Computed values

The (110) surface of WRhPt3Ni in Cmcm (8.1 Å film) was studied in PET-OMat-S (machine-learned potential), where its specific surface energy equals 2.12 J/m^2. the (110) monoclinic Cu7Al3 surface in C2/m, #12 (10.7 Å thick) was studied in r2SCAN meta-GGA (remark: doubtful: it includes the strain energy of another functional's geometry), where its specific surface energy equals 1.76 J/m^2. the (001) tetragonal TiMnSb surface in P4/nmm, #129 (12.1 Å thick) was studied in DFT (PBEsol), where its specific surface energy equals 0.68 J/m^2. Within r2SCAN meta-GGA, the (100) tetragonal KMnSb surface in P4/nmm, #129 (6.8 Å thick) (remark: not the ground state; doubtful: it includes the strain energy of another functional's geometry) is found to have a specific surface energy of 0.58 J/m^2. Within r2SCAN meta-GGA, the (010) monoclinic Ca2Pt2GaSn3 surface in Cm, #8 (6.6 Å thick) is found to have a specific surface energy of 0.95 J/m^2. Within DFT (PBEsol), the (0001) surface of Au2CuZn4 in R-3m (6.8 Å film) is found to have a specific surface energy of 1.02 J/m^2. Within r2SCAN meta-GGA, the (10-10) hexagonal Zn3Se2Te surface in P63mc, #186 (7.1 Å thick) is found to have a specific surface energy of 0.30 J/m^2. The (100) surface of Zn7Al in I4/mmm (3.9 Å film) was studied in DFT (PBEsol), where its specific surface energy equals 1.07 J/m^2. Within DFT-LDA, the (11-20) rhombohedral Ba2AuP surface in R3m, #160 (9.1 Å thick) (remark: doubtful: it includes the strain energy of another functional's geometry) is found to have a specific surface energy of 0.43 J/m^2. the (10-11) rhombohedral La4Ga2Al surface in R-3m, #166 (4.4 Å thick) was studied in HSE06 hybrid DFT (remark: doubtful: it includes the strain energy of another functional's geometry), where its specific surface energy equals 0.84 J/m^2. Within r2SCAN+D4, the (001) surface of GaAlP2 in P21/m (19.3 Å film) is found to have a specific surface energy of 0.60 J/m^2. the (100) tetragonal LaZnAs2 surface in P4/nmm, #129 (8.1 Å thick) was studied in rev-vdW-DF2 (remark: doubtful: it includes the strain energy of another functional's geometry), where its specific surface energy equals 0.68 J/m^2. Within DFT (PBEsol), the (100) tetragonal RbCuCl3 surface in I4/mcm, #140 (14.1 Å thick) is found to have a specific surface energy of 0.13 J/m^2. Within BEEF-vdW, the (11-20) surface of TiNbMo2N4 in P-6m2 (7.1 Å film) (remark: doubtful: it includes the strain energy of another functional's geometry) is found to have a specific surface energy of 2.56 J/m^2. the (100) monoclinic Pd4Au2Cu5 surface in C2/m, #12 (19.2 Å thick) was studied in HSE06 hybrid DFT (remark: doubtful: it includes the strain energy of another functional's geometry), where its specific surface energy equals 1.45 J/m^2. Within HSE12, the (11-20) trigonal Au3In4Bi3 surface in P3m1, #156 (4.4 Å thick) (remark: doubtful: it includes the strain energy of another functional's geometry) is found to have a specific surface energy of 0.35 J/m^2.